Simulation summary

compound, space group, theory, electron effective mass [electron masses]
ILi₃S, R3, PBE, 0.35